{"formula": "ThCr2Si2-type Rh2BaAs2", "case": "Ru substitutional on Rh, Ru doping level: 25%", "xc": "r²SCAN", "density of states within about 0.4 eV of the Fermi level [states/eV per atom]": 0.535}
{"formula": "NbVSb4 (niobium vanadium antimonide)", "sg": "Cm", "xc": "rev-vdW-DF2", "density of states within about 0.4 eV of the Fermi level [states/eV per atom]": 0.379}
{"formula": "MgCdB4", "sg": "Pmmm", "xc": "OFR2", "density of states within about 0.4 eV of the Fermi level [states/eV per atom]": 0.208, "energy of mixing from MgB2 and CdB2 in the P6/mmm structure [meV/atom]": 16.42}
{"formula": "Pd3Pb2Te2 (palladium lead telluride)", "sg": "Pmmn", "xc": "PBEsol", "density of states within about 0.4 eV of the Fermi level [states/eV per atom]": 0.335}
{"formula": "InBi (indium bismuthide)", "sg": "Cmce", "case": "neutral Bi-on-In antisite, 32 atoms per supercell", "xc": "WC", "density of states within about 0.4 eV of the Fermi level [states/eV per atom]": 0.556}
{"formula": "LiUN2", "sg": "I41/amd", "xc": "r²SCAN", "density of states within about 0.4 eV of the Fermi level [states/eV per atom]": 0.285, "spin polarisation near the Fermi level [%]": 96.24, "largest spin moment on one atom [μB]": 1.075}
{"formula": "Ca-Ga compound Ca3Ga5", "sg": "P21/m", "case": "Zn substitutional on Ga (site 1 of 3), 1 of 20 replaced", "xc": "r²SCAN", "density of states within about 0.4 eV of the Fermi level [states/eV per atom]": 0.283}
{"formula": "V3MoRu12", "sg": "Imm2", "xc": "HISS", "remark": "doubtful: the cells may differ in a second way, such as a distortion that only some of them made, so their differences needn't come from the stated change", "density of states within about 0.4 eV of the Fermi level [states/eV per atom]": 0.814}
{"formula": "CaCuO2", "sg": "P4/mmm", "case": "In substituting for Ca, 1 in 8", "xc": "TM", "density of states within about 0.4 eV of the Fermi level [states/eV per atom]": 0.168}
{"formula": "Hf4Co7Ge6 (hafnium cobalt germanide)", "sg": "Im-3m", "case": "La substitutional on Hf, 1 of 8 replaced", "xc": "r²SCAN", "density of states within about 0.4 eV of the Fermi level [states/eV per atom]": 0.458}
{"formula": "Y-Pd-Ga compound Y3Pd2Ga", "sg": "P4/mmm", "xc": "r²SCAN+SOC", "density of states within about 0.4 eV of the Fermi level [states/eV per atom]": 0.557}
{"formula": "WC-type tantalum nitride", "xc": "vdW-DF", "density of states within about 0.4 eV of the Fermi level [states/eV per atom]": 0.055}
{"formula": "Au-Cu compound AuCu", "sg": "P-3m1", "xc": "LDA", "remark": "doubtful", "density of states within about 0.4 eV of the Fermi level [states/eV per atom]": 0.308}
{"formula": "LaGeI", "sg": "P-3m1", "case": "neutral interstitial Ge, 24 atoms per supercell", "xc": "r²SCAN+D3(BJ)", "density of states within about 0.4 eV of the Fermi level [states/eV per atom]": 0.248}
{"formula": "ZrNbSb (zirconium niobium antimonide)", "sg": "Pnma", "case": "neutral Nb vacancy, 24 atoms per supercell", "xc": "HSE06", "density of states within about 0.4 eV of the Fermi level [states/eV per atom]": 0.390}
{"formula": "Co-Pt-Ni compound Co2PtNi", "sg": "P4/mmm", "case": "neutral O at an interstitial site, 32 atoms per supercell", "xc": "r²SCAN", "density of states within about 0.4 eV of the Fermi level [states/eV per atom]": 0.764, "spin polarisation near the Fermi level [%]": -66.35, "net spin moment of the cell [μB]": 42.02, "largest spin moment on one atom [μB]": 2.150}
{"formula": "SnGe4Si9", "sg": "R3m", "case": "neutral Ge vacancy (next to 1 Si and 3 Sn), 42 atoms per supercell", "xc": "PBEsol", "density of states within about 0.4 eV of the Fermi level [states/eV per atom]": 0.137}
{"formula": "GaZnCuY3Mg3", "sg": "P3", "case": "neutral interstitial Ga, 27 atoms per supercell", "xc": "r²SCAN", "density of states within about 0.4 eV of the Fermi level [states/eV per atom]": 0.556}
{"formula": "Ru-Co-Ni compound Ru2Co3Ni2", "sg": "R3m", "case": "Cu substitutional on Ru (next to 6 Co and 6 Ru), Cu doping level: 12.5%", "xc": "r²SCAN", "density of states within about 0.4 eV of the Fermi level [states/eV per atom]": 1.124, "spin polarisation near the Fermi level [%]": -40.16, "net spin moment of the cell [μB]": 31.6, "largest spin moment on one atom [μB]": 2.051}
{"formula": "Co6NiSi7 (cobalt nickel silicide)", "sg": "C2/m", "case": "neutral Co vacancy (site 1 of 3), 28 atoms per supercell", "xc": "PBEsol", "density of states within about 0.4 eV of the Fermi level [states/eV per atom]": 0.628, "spin polarisation near the Fermi level [%]": -16.93, "net spin moment of the cell [μB]": 3.045, "largest spin moment on one atom [μB]": 0.524}
{"formula": "LaIr2Ga2", "sg": "I4/mmm", "case": "Ge substituting for Ga, 1 in 10", "xc": "PBEsol", "density of states within about 0.4 eV of the Fermi level [states/eV per atom]": 0.460}
{"formula": "Cu2HfAs2 (copper hafnium arsenide)", "sg": "P-3m1", "case": "S substitutional on As, 1 of 18 replaced", "xc": "MS1", "density of states within about 0.4 eV of the Fermi level [states/eV per atom]": 0.254}
{"formula": "Ag-Cu-Al compound AgCuAl3", "sg": "P-3m1", "case": "Pd substitutional on Ag, 1 of 8 replaced", "xc": "HSE06", "density of states within about 0.4 eV of the Fermi level [states/eV per atom]": 0.245}
{"formula": "Sr4SbTe3", "sg": "Pm-3m", "case": "Bi substitutional on Sb, 1 of 4 replaced", "xc": "PBEsol", "density of states within about 0.4 eV of the Fermi level [states/eV per atom]": 0.491}